First-principles data

rev-vdW-DF2 run on YSr4Se5 (I4/m), substitutional sulfur impurity at the selenium site (S_{Se}) (next to 4 Sr and 2 Y), substitution level 1/15 finished: substitutional energy = -0.42 eV
DFT-LDA run on MgPb2Sn2S5 (R3m), (11-20) surface, 6.0 Å film finished: E_vac − E_CBM = 4.10 eV
r2SCAN+SOC run on Bi2Pd4InSb (Imm2) (remark: doubtful: it includes the strain energy of another functional's geometry) finished: formation energy from the elements = -0.36 eV atom⁻¹
MS-B86bl run on Zn3RhCa2 (R-3m), neutral calcium vacancy (V_{Ca}), vs. pure elements, 24 atoms/cell (remark: doubtful: it includes the strain energy of another functional's geometry) finished: E_form = 0.93 eV
MS1 run on potassium tetrafluoropalladate(II) (K2PdF4) (C2/m), (110)-oriented surface, thickness t = 10.0 Å finished: E_vac − E_CBM = 1.92 eV
MACE-MPA-0 (machine-learned potential) run on YLiS2 (I4_1/amd) finished: formation energy from the elements = -1.85 eV atom⁻¹
r2SCAN meta-GGA run on Ru2Si (Pnma), Fe substituting for Ru (site 2 of 2), 1 in 16 finished: DOS within ~0.4 eV of EF = 0.717 states/eV per atom, spin polarization near EF = -1.50 %, net μ_spin per cell = 2.286 μB, highest spin magnetic moment among all atomic sites = 2.802 μB
HSE06 hybrid DFT run on TaHf2Se6, neutral tantalum antisite on the hafnium site (Ta_{Hf}) in a sheet, supercell size: 36 atoms finished: DOS within ~0.4 eV of EF = 0.260 states/eV per atom
WC run on Ta2VSi2 (P4/mbm), (100) surface, 12.9 Å film finished: calculated band gap Eg = 0.00 eV
HSE06 hybrid DFT run on FrHPo(010) surface (Amm2), thickness t = 6.2 Å finished: E_vac − E_VBM = 2.26 eV
DFT (PBEsol) run on Mg2Ni4C (I41/amd), (001) surface, 16.8 Å film finished: DOS within ~0.2 eV of EF = 0.646 states/eV per atom
DFT (PBEsol) run on nickel aluminum oxide (NiAl2O4) (I4_1/amd) finished: DOS within ~0.4 eV of EF = 0.430 states/eV per atom, spin polarization near EF = -99.95 %, highest spin magnetic moment among all atomic sites = 1.530 μB
BEEF-vdW run on CoCuSnBi (P3m1), (11-20) surface, 4.1 Å film finished: calculated band gap Eg = 0.00 eV
DFT-LDA run on Cd5S2Se3(100) surface (C2), thickness t = 18.9 Å (remark: doubtful: it includes the strain energy of another functional's geometry) finished: surface energy per unit area = 0.79 J/m2
MACE-MPA-0 (machine-learned potential) run on Al4InLa5 (P4/mmm), neutral lanthanum vacancy (V_{La}) (site 3 of 3), vs. pure elements, 40 atoms/cell finished: E_form = 1.79 eV
optB88-vdW run on MnRbCl2Br (I4/mcm) finished: highest spin magnetic moment among all atomic sites = 4.417 μB
r2SCAN meta-GGA run on LiGe2As3 (Imm2) finished: unit-cell parameter a = 3.946 Å, b lattice parameter = 11.99 Å, c = 5.836 Å, crystal density = 4.534 g/cm^3, mean nearest-neighbour (NN) spacing = 2.415 Å, mean interatomic distance between germanium and its 4 nearest neighbouring atoms = 2.451 Å
SevenNet-0 (machine-learned potential) run on InPt4La2Si3 (C222), substitutional zinc impurity at the silicon site (Zn_{Si}) (4-fold site), substitution level 1/9 finished: substitutional energy = -0.10 eV
DFT (PBEsol) run on 1T-TiS2 (P-3m1), Pd substituting for Ti, 1 in 9 finished: calculated energy gap between occupied and unoccupied states = 0.000 eV
HSE06 hybrid DFT run on InPd2Y2 (P4/mbm), substitutional lithium impurity at the palladium site (Li_{Pd}), substitution level 1/12 finished: substitutional energy = 1.92 eV
SG4 run on Pt8Te7Se (R3m) (remark: doubtful: it includes the strain energy of another functional's geometry) finished: mixing energy relative to PtTe and PtSe in the R-3m structure = 1.672 meV per atom
DFT-LDA run on Zn4Cd2S5Se (Cm), neutral cadmium self-interstitial (Cd_{i}), supercell size: 36 atoms finished: calculated largest Eg near the Fermi energy = 0.244 eV, calculated energy gap between occupied and unoccupied states = 0.000 eV
HISS run on FeBi2F8 (C2/m), (001) surface, 8.8 Å film finished: calculated band gap Eg = 4.16 eV
PET-OMat-S (machine-learned potential) run on Zn3Ti3N (Fd-3m), substitutional vanadium impurity at the titanium site, substitution level 1/12 finished: substitutional energy = 0.68 eV
HSE06 hybrid DFT run on GaB4P4Sb (Imm2), neutral boron vacancy (V_{B}) (site 2 of 4), supercell size: 50 atoms finished: DOS within ~0.4 eV of EF = 0.057 states/eV per atom
r2SCAN meta-GGA run on In2Zr9Sc (P4/mmm), neutral scandium antisite on the indium site (Sc_{In}), supercell size: 24 atoms finished: DOS within ~0.4 eV of EF = 1.122 states/eV per atom
rVV10 run on SrThBr6 (Pmma), sheet, 2 layers finished: E_vac − E_CBM = 4.40 eV
r2SCAN meta-GGA run on SnCu2S2Se (Cmc2_1) finished: volume per atom = 21.0 Å³ per atom
r2SCAN+D3(BJ) run on SnHfCd2O6 (R3), neutral lithium interstitial (Li_{i}), vs. pure elements, 30 atoms/cell finished: E_form = 0.66 eV
MACE-MPA-0 (machine-learned potential) run on Ti3MoSi4 (Pmmm) finished: volume per atom = 14.5 Å³ per atom
DFT (PBEsol) run on CoIr2Ru3(10-10) surface (P-3m1), thickness t = 4.6 Å finished: calculated band gap Eg = 0.00 eV
PET-MAD-S 1.6 (machine-learned potential) run on AgCuHgSiS4 (I-4) finished: volume per atom = 20.8 Å³ per atom